Relaxed structures from a DFT study of As on Si's site next to a vacancy of Si in SiC (P63mc)

They can include metastable forms and reference structures, such as a clean host or a free molecule. Learned potentials proposed many of the starting structures, and made any amorphous part.

A periodic cell (AsC200Si198, charge -3), relaxed in HSE06:
399
Lattice="15.3638 0 0 -7.6819 13.3055 0 0 0 20.1123" pbc="T T T"
Si 6.146 0.001 -0.002
Si 4.609 2.662 -0.001
Si 7.682 2.662 -0.001
Si 3.073 5.323 0
Si 6.146 5.323 0
Si 9.217 5.323 0
Si 1.537 7.983 -0.001
Si 4.609 7.983 0
Si 7.681 7.983 0
Si 10.753 7.983 -0.001
Si -3.074 10.644 -0.002
Si 0.001 10.644 -0.002
Si 3.074 10.644 -0.001
Si 6.145 10.644 0
Si 9.217 10.644 -0.001
C 0 -0.001 1.88
C 3.074 -0.001 1.881
C 6.145 0 1.884
C 9.217 -0.001 1.88
C 12.29 -0.001 1.88
C -1.537 2.661 1.877
C 1.537 2.661 1.881
C 4.61 2.662 1.884
C 7.68 2.662 1.884
C 10.753 2.661 1.88
C -3.074 5.323 1.88
C 0 5.323 1.881
C 3.074 5.323 1.886
C 6.145 5.322 1.887
C 9.217 5.323 1.886
C -4.611 7.984 1.884
C -1.537 7.985 1.881
C 1.537 7.984 1.884
C 4.609 7.983 1.887
C 7.681 7.983 1.887
C -6.146 10.643 1.884
C -3.073 10.644 1.884
C 0 10.644 1.884
C 3.072 10.643 1.884
C 6.145 10.643 1.886
Si -0.002 1.774 2.51
Si 3.073 1.773 2.512
Si 6.146 1.774 2.517
Si 9.218 1.774 2.514
Si 12.29 1.774 2.512
Si -1.538 4.434 2.51
Si 1.536 4.435 2.512
Si 4.609 4.435 2.519
Si 7.683 4.435 2.52
Si 10.754 4.435 2.517
Si -3.074 7.097 2.514
Si -0.001 7.098 2.512
Si 3.073 7.096 2.519
Si 6.146 7.097 2.52
Si 9.218 7.096 2.52
Si -4.61 9.757 2.518
Si -1.537 9.758 2.515
Si 1.537 9.758 2.517
Si 4.609 9.759 2.52
Si 7.681 9.758 2.52
Si -6.146 12.418 2.514
Si -3.073 12.418 2.515
Si 0 12.419 2.516
Si 3.072 12.419 2.514
Si 6.145 12.419 2.517
C -0.001 1.774 4.394
C 3.076 1.772 4.4
C 6.145 1.774 4.406
C 9.215 1.772 4.397
C 12.289 1.773 4.395
C -1.538 4.435 4.394
C 1.536 4.435 4.403
C 4.608 4.435 4.409
C 7.682 4.435 4.409
C 10.755 4.435 4.402
C -3.073 7.1 4.398
C -0.001 7.101 4.4
C 3.072 7.096 4.409
C 6.145 7.096 4.409
C 9.218 7.096 4.409
C -4.61 9.757 4.406
C -1.537 9.759 4.404
C 1.536 9.758 4.406
C 4.609 9.758 4.409
C 7.681 9.758 4.409
C -6.143 12.417 4.398
C -3.072 12.418 4.404
C -0.001 12.418 4.404
C 3.069 12.417 4.397
C 6.145 12.419 4.402
Si 0.002 0 5.033
Si 6.146 0 5.032
Si 9.219 0.001 5.033
Si 12.286 0.002 5.033
Si 1.535 2.654 5.011
Si 4.609 2.66 5.033
Si 7.685 2.659 5.036
Si 10.754 2.657 5.033
Si 13.822 2.658 5.028
Si -3.072 5.324 5.033
Si -0.007 5.325 5.011
Si 3.07 5.321 5.037
Si 6.147 5.321 5.036
Si 9.223 5.319 5.04
Si -4.608 7.982 5.036
Si -1.54 7.984 5.031
Si 1.535 7.985 5.033
Si 4.609 7.985 5.036
Si 7.683 7.984 5.037
Si -6.146 10.646 5.036
Si -3.074 10.644 5.032
Si 0 10.645 5.032
Si 3.073 10.648 5.036
Si 6.145 10.651 5.04
Si -4.61 13.302 5.031
C 0.01 0.001 6.893
C 6.146 0 6.914
C 12.277 0 6.891
C 1.56 2.638 6.888
C 10.747 2.649 6.891
C 13.795 2.643 6.895
C 4.609 2.659 6.913
C 7.683 2.661 6.914
C -3.067 5.33 6.893
C 3.068 5.319 6.921
C 6.145 5.321 6.917
C 9.223 5.319 6.92
C -0.009 5.354 6.888
C -4.609 7.982 6.915
C -1.536 7.99 6.911
C 1.534 7.985 6.913
C 4.608 7.984 6.917
C 7.682 7.983 6.918
C -6.147 10.645 6.915
C -3.072 10.645 6.913
C -0.001 10.645 6.914
C 3.072 10.646 6.914
C 6.144 10.65 6.92
C -4.604 13.303 6.911
C 1.532 13.303 6.912
Si 4.61 0.885 7.549
Si 7.685 0.887 7.548
Si 10.762 0.891 7.548
Si -3.076 8.87 7.548
Si -0.002 8.872 7.549
Si -4.611 11.529 7.548
Si -1.536 11.532 7.547
Si 1.538 11.535 7.548
Si 1.53 0.865 7.553
Si 13.819 0.857 7.601
As -0.008 3.544 7.608
Si 3.08 3.546 7.569
Si 6.15 3.544 7.551
Si 9.234 3.54 7.565
Si 12.26 3.556 7.601
Si -1.559 6.215 7.553
Si 1.538 6.217 7.569
Si 4.608 6.209 7.553
Si 7.688 6.206 7.552
Si 10.767 6.199 7.565
Si 3.071 8.876 7.551
Si 6.146 8.878 7.552
Si 9.221 8.872 7.55
Si 4.609 11.55 7.565
Si 7.679 11.547 7.565
C 13.83 0.688 9.355
C 1.541 0.882 9.431
C 4.613 0.883 9.438
C 7.678 0.883 9.437
C 10.751 0.885 9.43
C 3.105 3.536 9.448
C 6.145 3.546 9.438
C 9.186 3.535 9.447
C 0.167 3.645 9.402
C 12.12 3.65 9.355
C -1.539 6.216 9.431
C 1.541 6.243 9.448
C 4.608 6.209 9.439
C 7.682 6.209 9.439
C 10.748 6.246 9.447
C -3.072 8.876 9.437
C -0.002 8.876 9.437
C 3.07 8.871 9.438
C 6.145 8.871 9.439
C 9.22 8.872 9.438
C -4.604 11.53 9.437
C -1.536 11.532 9.436
C 1.531 11.531 9.437
C 4.581 11.51 9.447
C 7.711 11.508 9.447
Si 12.333 0.028 10.036
Si 15.319 0.021 10.038
Si 10.8 2.684 10.036
Si 12.286 5.273 10.038
Si 3.063 0.004 10.054
Si 6.148 0 10.056
Si 9.234 0.009 10.052
Si 1.515 2.666 10.052
Si 4.618 2.66 10.06
Si 7.679 2.661 10.058
Si -0.007 5.302 10.052
Si 3.062 5.316 10.055
Si 6.147 5.32 10.055
Si 9.233 5.313 10.05
Si -1.538 7.973 10.054
Si 1.54 7.992 10.06
Si 4.608 7.986 10.055
Si 7.684 7.985 10.054
Si 10.75 7.988 10.059
Si -3.072 10.645 10.057
Si 0.001 10.647 10.056
Si 3.071 10.642 10.058
Si 9.22 10.639 10.059
Si 6.145 10.662 10.05
C 0.002 -0.001 11.941
C 3.073 0 11.944
C 6.146 -0.001 11.945
C 9.218 0 11.943
C 12.29 0 11.941
C 1.538 2.66 11.943
C 4.613 2.658 11.948
C 7.679 2.658 11.948
C 10.754 2.66 11.941
C -3.072 5.325 11.941
C 0 5.324 11.943
C 3.071 5.322 11.946
C 6.146 5.321 11.944
C 9.22 5.321 11.944
C -4.608 7.989 11.948
C -1.537 7.984 11.944
C 1.535 7.988 11.948
C 4.608 7.984 11.944
C 7.683 7.984 11.944
C -6.14 10.643 11.948
C -3.072 10.645 11.945
C -0.001 10.645 11.945
C 3.068 10.644 11.948
C 6.146 10.647 11.944
C -1.535 2.662 12.134
Si -0.043 1.795 12.547
Si 12.331 1.797 12.544
Si -1.54 4.388 12.547
Si 3.06 1.779 12.564
Si 6.147 1.775 12.572
Si 9.235 1.781 12.56
Si 1.522 4.427 12.561
Si 4.606 4.434 12.566
Si 7.688 4.433 12.565
Si 10.771 4.425 12.558
Si -3.072 7.08 12.562
Si -0.002 7.083 12.564
Si 3.07 7.095 12.566
Si 6.146 7.097 12.565
Si 9.222 7.093 12.564
Si -4.61 9.757 12.572
Si -1.536 9.754 12.567
Si 1.537 9.759 12.572
Si 4.61 9.764 12.565
Si 7.681 9.763 12.564
Si -6.16 12.427 12.562
Si -3.076 12.421 12.567
Si 0.005 12.422 12.567
Si 3.087 12.429 12.56
Si 6.145 12.438 12.558
C 0.031 1.757 14.479
C 3.079 1.773 14.464
C 6.145 1.773 14.467
C 9.212 1.773 14.463
C 12.261 1.757 14.478
C 1.534 4.434 14.466
C 4.609 4.435 14.464
C 7.682 4.435 14.463
C 10.757 4.434 14.465
C -1.536 4.471 14.479
C -3.075 7.102 14.464
C 0.002 7.102 14.464
C 3.073 7.096 14.464
C 6.145 7.096 14.463
C 9.218 7.096 14.463
C -4.608 9.758 14.467
C -1.536 9.759 14.464
C 1.535 9.758 14.467
C 4.609 9.758 14.463
C 7.682 9.758 14.463
C -6.142 12.414 14.464
C -3.072 12.418 14.464
C -0.001 12.418 14.464
C 3.069 12.414 14.463
C 6.146 12.421 14.465
Si -1.537 2.661 15.009
Si 0.005 0.006 15.08
Si 3.07 0.001 15.077
Si 6.146 0 15.08
Si 9.221 0.002 15.076
Si 12.286 0.007 15.079
Si 1.533 2.653 15.081
Si 4.608 2.66 15.079
Si 7.685 2.66 15.078
Si 10.758 2.654 15.079
Si -3.065 5.324 15.08
Si -0.009 5.324 15.081
Si 3.066 5.319 15.077
Si 6.146 5.321 15.078
Si 9.226 5.318 15.076
Si -4.607 7.983 15.078
Si -1.537 7.981 15.077
Si 1.534 7.983 15.079
Si 4.608 7.985 15.078
Si 7.683 7.984 15.078
Si -6.145 10.647 15.078
Si -3.073 10.645 15.08
Si 0 10.645 15.08
Si 3.073 10.648 15.078
Si 6.146 10.653 15.076
C -1.536 2.661 16.947
C 3.073 0 16.97
C 6.145 0 16.971
C 9.218 0 16.97
C 1.541 2.664 16.976
C 4.61 2.662 16.971
C 7.681 2.662 16.971
C 10.75 2.664 16.975
C 0.005 5.325 16.976
C 3.074 5.323 16.971
C 6.145 5.323 16.97
C 9.216 5.323 16.97
C 12.286 5.325 16.976
C -4.611 7.983 16.971
C -1.536 7.984 16.97
C 1.537 7.983 16.971
C 4.609 7.983 16.97
C 7.681 7.983 16.97
C -6.146 10.644 16.971
C -3.073 10.645 16.971
C 0 10.645 16.971
C 3.073 10.644 16.971
C 6.145 10.643 16.97
C 4.609 13.3 16.975
C 7.682 13.3 16.976
Si 1.533 0.889 17.593
Si 4.608 0.888 17.595
Si 7.683 0.888 17.594
Si 10.758 0.889 17.593
Si 13.827 0.894 17.584
Si -0.006 3.545 17.584
Si 3.071 3.549 17.597
Si 6.146 3.548 17.595
Si 9.22 3.549 17.597
Si 12.297 3.545 17.584
Si -1.537 6.206 17.593
Si 1.536 6.208 17.597
Si 4.609 6.209 17.595
Si 7.683 6.209 17.595
Si 10.754 6.208 17.597
Si -3.073 8.869 17.595
Si 0 8.869 17.595
Si 3.073 8.871 17.595
Si 6.146 8.871 17.595
Si 9.218 8.87 17.595
Si -4.611 11.532 17.595
Si -1.536 11.532 17.596
Si 1.538 11.532 17.594
Si 4.611 11.533 17.597
Si 7.68 11.532 17.597
C 1.537 0.887 19.489
C 4.609 0.888 19.49
C 7.681 0.888 19.489
C 10.754 0.887 19.489
C 13.827 0.888 19.485
C -0.001 3.548 19.485
C 3.075 3.55 19.492
C 6.145 3.549 19.49
C 9.216 3.55 19.491
C 12.291 3.548 19.485
C -1.537 6.21 19.489
C 1.539 6.21 19.492
C 4.61 6.21 19.491
C 7.681 6.21 19.491
C 10.752 6.21 19.492
C -3.074 8.87 19.49
C 0 8.87 19.49
C 3.073 8.87 19.49
C 6.145 8.869 19.491
C 9.217 8.87 19.49
C -4.61 11.531 19.49
C -1.537 11.532 19.49
C 1.537 11.531 19.489
C 4.609 11.529 19.492
C 7.681 11.529 19.492
Si 3.072 0 20.109
Si 9.219 0.001 20.109
Si 12.292 0.001 20.107
Si 15.362 0 20.107
Si -1.537 2.661 20.104
Si 1.535 2.662 20.106
Si 10.756 2.662 20.107
Si 0 5.321 20.106
Si 12.29 5.32 20.107
Si -1.537 7.983 20.109

A periodic cell (AsC200Si198, charge -1, net moment 2 μB), relaxed in DD-r2SCAN (15.1% exact exchange):
399
Lattice="15.3472 0 0 -7.6736 13.291 0 0 0 20.0951" pbc="T T T"
Si 6.139 0 0
Si 9.208 0 0
Si 12.277 0 0
Si -1.536 2.658 -0.001
Si 4.605 2.658 -0.001
Si 7.674 2.658 0
Si 10.743 2.658 0
Si -3.07 5.316 -0.001
Si -0.001 5.317 -0.002
Si 3.07 5.317 -0.001
Si 6.139 5.316 -0.001
Si 9.208 5.316 0
Si 1.534 7.975 -0.001
Si 4.604 7.975 -0.002
Si 0 10.634 -0.001
Si 3.069 10.634 -0.001
C 0 0.001 1.881
C 3.07 0.001 1.881
C 6.14 0.001 1.884
C 9.208 0 1.884
C 12.277 0.001 1.884
C -1.535 2.659 1.882
C 1.535 2.66 1.881
C 4.605 2.659 1.882
C 7.674 2.659 1.884
C 10.743 2.659 1.884
C -3.069 5.316 1.882
C 0 5.317 1.882
C 3.07 5.317 1.883
C 6.139 5.316 1.883
C 9.209 5.316 1.884
C -4.604 7.974 1.881
C -1.534 7.974 1.881
C 1.535 7.975 1.883
C 4.603 7.975 1.882
C 7.673 7.974 1.881
C -6.139 10.633 1.879
C -3.069 10.633 1.881
C 0.001 10.633 1.882
C 3.069 10.633 1.883
C 6.138 10.633 1.881
Si 0 1.773 2.509
Si 3.07 1.773 2.509
Si 6.139 1.772 2.513
Si 9.209 1.772 2.513
Si 12.278 1.772 2.513
Si -1.535 4.431 2.512
Si 1.535 4.431 2.511
Si 4.605 4.431 2.512
Si 7.674 4.431 2.513
Si 10.743 4.431 2.513
Si -3.069 7.089 2.51
Si 0 7.089 2.512
Si 3.07 7.089 2.512
Si 6.139 7.089 2.51
Si 9.208 7.089 2.511
Si -4.605 9.747 2.51
Si -1.534 9.747 2.51
Si 1.535 9.747 2.513
Si 4.604 9.747 2.51
Si 7.674 9.747 2.509
Si -6.139 12.404 2.51
Si -3.069 12.405 2.512
Si 0 12.405 2.513
Si 3.07 12.405 2.513
Si 6.138 12.405 2.511
C 0 1.775 4.397
C 3.07 1.776 4.396
C 6.14 1.773 4.402
C 9.209 1.773 4.403
C 12.278 1.773 4.403
C -1.534 4.431 4.401
C 1.535 4.433 4.4
C 4.605 4.432 4.401
C 7.674 4.431 4.403
C 10.744 4.431 4.403
C -3.066 7.088 4.397
C 0.001 7.089 4.401
C 3.07 7.089 4.401
C 6.137 7.088 4.397
C 9.209 7.089 4.399
C -4.604 9.747 4.396
C -1.531 9.746 4.396
C 1.535 9.747 4.402
C 4.603 9.746 4.398
C 7.673 9.747 4.395
C -6.139 12.405 4.397
C -3.069 12.405 4.4
C 0.001 12.405 4.403
C 3.07 12.405 4.403
C 6.138 12.405 4.398
Si 0 0.002 5.016
Si 3.068 0.002 5.019
Si 9.209 0 5.025
Si 12.28 -0.001 5.026
Si -1.534 2.659 5.023
Si 1.535 2.661 5.019
Si 4.604 2.66 5.021
Si 7.674 2.659 5.025
Si 10.744 2.659 5.025
Si -3.069 5.319 5.024
Si 0 5.318 5.023
Si 3.07 5.318 5.023
Si 6.14 5.319 5.024
Si 9.209 5.32 5.026
Si -4.601 7.976 5.02
Si -1.534 7.976 5.023
Si 1.535 7.975 5.024
Si 4.605 7.975 5.024
Si 7.672 7.976 5.02
Si -6.139 10.632 5.025
Si -3.068 10.629 5.022
Si 0 10.632 5.025
Si 3.071 10.632 5.025
Si 6.139 10.63 5.02
Si -1.535 13.289 5.024
C 0.001 0.005 6.891
C 3.066 0.009 6.895
C 6.139 -0.001 6.908
C 9.21 0 6.908
C 12.28 -0.001 6.909
C -1.534 2.659 6.906
C 1.535 2.663 6.904
C 4.606 2.662 6.905
C 7.675 2.66 6.908
C 10.744 2.659 6.908
C -3.068 5.318 6.906
C 0.001 5.318 6.907
C 3.07 5.318 6.907
C 6.14 5.319 6.906
C 9.209 5.32 6.909
C -4.598 7.975 6.893
C -1.532 7.974 6.906
C 1.536 7.975 6.907
C 4.605 7.975 6.907
C 7.67 7.976 6.894
C -6.135 10.635 6.905
C -3.065 10.625 6.89
C 0.001 10.634 6.907
C 3.071 10.633 6.907
C 6.138 10.629 6.895
Si 1.531 0.885 7.507
Si 4.603 0.887 7.521
Si 7.674 0.886 7.536
Si 10.746 0.886 7.538
Si 13.817 0.885 7.537
Si -0.001 3.547 7.534
Si 3.071 3.547 7.533
Si 6.141 3.549 7.535
Si 9.21 3.549 7.538
Si 12.279 3.547 7.537
Si -1.534 6.205 7.536
Si 1.535 6.204 7.536
Si 4.606 6.205 7.536
Si 7.675 6.212 7.54
Si 10.745 6.211 7.54
Si -3.072 8.864 7.533
Si 0 8.862 7.537
Si 3.071 8.861 7.537
Si 6.144 8.863 7.536
Si 9.211 8.866 7.529
Si -4.595 11.52 7.55
Si -1.541 11.512 7.545
Si 1.537 11.517 7.538
Si 4.611 11.515 7.54
Si 7.68 11.516 7.529
C -4.471 11.558 9.34
C 1.518 0.9 9.413
C 4.633 0.927 9.424
C 7.678 0.89 9.426
C 10.746 0.888 9.427
C 13.812 0.901 9.427
C 0.002 3.546 9.425
C 3.071 3.549 9.426
C 9.211 3.547 9.427
C 12.28 3.546 9.426
C 6.145 3.551 9.425
C -1.531 6.203 9.426
C 1.536 6.203 9.426
C 4.603 6.203 9.427
C 7.666 6.198 9.429
C 10.755 6.198 9.428
C 9.207 8.667 9.356
C -3.062 8.863 9.421
C 0.005 8.859 9.426
C 3.069 8.859 9.427
C 6.134 8.857 9.427
C -1.506 11.511 9.433
C 1.543 11.519 9.427
C 4.597 11.515 9.43
C 7.507 11.61 9.358
Si 9.214 -0.001 10.047
Si 7.678 2.662 10.048
Si 10.745 2.66 10.047
Si -3.067 5.318 10.049
Si 0 5.32 10.047
Si 3.07 5.322 10.048
Si 9.211 5.325 10.047
Si -1.536 7.98 10.046
Si 1.535 7.976 10.048
Si 4.605 7.976 10.05
Si -3.085 10.64 10.039
Si 0.011 10.632 10.049
As -4.604 13.23 10.034
Si -1.516 13.278 10.048
Si 4.609 13.288 10.047
Si -1.536 2.663 10.05
Si 1.536 2.676 10.052
Si 4.613 2.685 10.054
Si 6.14 5.321 10.05
Si -4.595 7.989 10.06
Si 7.667 7.985 10.066
Si 3.071 10.632 10.05
Si 6.144 10.619 10.066
Si 7.664 13.283 10.066
C -0.001 0.002 11.939
C 6.138 -0.001 11.932
C 9.209 0 11.931
C 12.278 0 11.932
C -1.533 2.66 11.934
C 1.535 2.658 11.932
C 4.603 2.66 11.935
C 7.673 2.659 11.932
C 10.744 2.659 11.932
C -3.067 5.318 11.934
C 0 5.316 11.932
C 3.069 5.317 11.933
C 6.136 5.316 11.935
C 9.208 5.318 11.932
C -4.602 7.975 11.937
C -1.535 7.975 11.931
C 1.534 7.974 11.933
C 4.602 7.973 11.935
C 7.666 7.971 11.942
C -3.073 10.632 11.929
C 0.002 10.63 11.935
C 3.068 10.631 11.935
C 6.132 10.628 11.942
C -4.607 13.284 11.961
C 9.189 10.622 12.058
Si -4.65 9.769 12.537
Si -0.002 1.766 12.563
Si 3.068 1.779 12.566
Si 6.14 1.771 12.56
Si 9.209 1.773 12.559
Si 12.279 1.771 12.559
Si -1.536 4.432 12.561
Si 1.534 4.432 12.561
Si 4.605 4.434 12.564
Si 7.675 4.434 12.559
Si 10.743 4.434 12.558
Si -3.076 7.095 12.56
Si -0.003 7.091 12.559
Si 3.069 7.09 12.561
Si 6.142 7.092 12.564
Si 9.207 7.098 12.558
Si -1.545 9.749 12.556
Si 1.534 9.747 12.562
Si 4.607 9.747 12.564
Si 7.702 9.762 12.553
Si -6.162 12.341 12.554
Si -3.06 12.384 12.568
Si 0.001 12.402 12.559
Si 3.071 12.403 12.559
Si 6.141 12.397 12.56
C 9.208 1.772 14.45
C -1.533 9.746 14.45
C -0.002 1.775 14.453
C 3.07 1.773 14.451
C 6.139 1.772 14.451
C 12.277 1.772 14.451
C -1.535 4.431 14.452
C 1.534 4.43 14.451
C 4.603 4.429 14.453
C 7.673 4.43 14.451
C 10.742 4.431 14.45
C -3.068 7.086 14.452
C 0 7.088 14.451
C 3.067 7.087 14.452
C 6.134 7.084 14.455
C 9.207 7.09 14.453
C -4.59 9.737 14.46
C 1.533 9.746 14.453
C 4.598 9.745 14.455
C 7.65 9.733 14.47
C -6.14 12.424 14.464
C -3.072 12.404 14.454
C -0.001 12.405 14.451
C 3.069 12.405 14.451
C 6.139 12.403 14.454
Si 9.205 10.628 15.039
Si 0.003 0 15.073
Si 9.208 -0.001 15.07
Si -1.535 2.659 15.07
Si 1.532 2.657 15.071
Si 4.604 2.658 15.071
Si 7.674 2.659 15.07
Si 10.743 2.659 15.069
Si -3.07 5.318 15.07
Si -0.001 5.317 15.07
Si 3.068 5.317 15.071
Si 6.138 5.317 15.072
Si 9.208 5.322 15.069
Si -4.603 7.98 15.07
Si -1.537 7.975 15.069
Si 1.533 7.974 15.071
Si 4.603 7.974 15.072
Si 7.668 7.978 15.075
Si -3.075 10.624 15.071
Si -0.003 10.631 15.069
Si 3.068 10.631 15.071
Si 6.139 10.625 15.075
Si -4.612 13.289 15.074
Si -1.537 13.289 15.071
Si 4.607 13.289 15.07
C 9.207 10.632 16.947
C 3.071 0.001 16.96
C 6.139 0 16.956
C 9.208 0 16.955
C 12.276 0 16.956
C 15.343 0.001 16.96
C -1.536 2.658 16.956
C 1.535 2.658 16.956
C 4.604 2.657 16.956
C 7.673 2.658 16.955
C 10.742 2.658 16.955
C -3.07 5.316 16.956
C 0 5.316 16.955
C 3.069 5.316 16.956
C 6.138 5.315 16.957
C 9.208 5.315 16.956
C -1.535 7.975 16.955
C 1.534 7.974 16.956
C 4.603 7.974 16.958
C 7.672 7.97 16.962
C 10.742 7.971 16.959
C -3.068 10.634 16.959
C -0.001 10.633 16.956
C 3.068 10.634 16.957
C 6.134 10.635 16.962
Si 1.534 0.884 17.583
Si 4.604 0.885 17.584
Si 7.673 0.886 17.583
Si 10.743 0.886 17.583
Si 13.811 0.885 17.584
Si -0.001 3.544 17.582
Si 3.069 3.544 17.583
Si 6.139 3.544 17.583
Si 9.208 3.545 17.582
Si 12.277 3.545 17.583
Si -1.536 6.203 17.582
Si 1.534 6.203 17.583
Si 4.604 6.203 17.583
Si 7.674 6.202 17.585
Si 10.742 6.203 17.583
Si -3.072 8.861 17.582
Si -0.001 8.861 17.582
Si 3.069 8.861 17.583
Si 6.14 8.861 17.584
Si 9.207 8.863 17.579
Si -4.608 11.516 17.578
Si -1.536 11.519 17.584
Si 1.534 11.519 17.583
Si 4.603 11.519 17.585
Si 7.675 11.516 17.579
C 1.534 0.887 19.474
C 4.605 0.886 19.475
C 7.674 0.886 19.474
C 10.742 0.887 19.474
C 13.811 0.887 19.475
C -0.001 3.544 19.473
C 3.07 3.544 19.473
C 6.139 3.544 19.474
C 9.208 3.544 19.474
C 12.277 3.544 19.473
C -1.535 6.202 19.473
C 1.534 6.203 19.474
C 4.604 6.202 19.474
C 7.674 6.2 19.476
C 10.742 6.201 19.475
C -3.069 8.861 19.473
C 0 8.861 19.473
C 3.069 8.861 19.474
C 6.138 8.86 19.475
C 9.208 8.861 19.472
C -4.605 11.519 19.472
C -1.534 11.52 19.475
C 1.534 11.52 19.474
C 4.602 11.52 19.476
C 7.673 11.519 19.473
Si -0.001 -0.001 20.093
Si 3.069 -0.001 20.093
Si 1.534 2.658 20.093
Si -4.605 7.975 20.093
Si -1.535 7.975 20.093
Si 7.674 7.975 20.093
Si -6.139 10.633 20.092
Si -3.07 10.633 20.093
Si 6.139 10.633 20.093
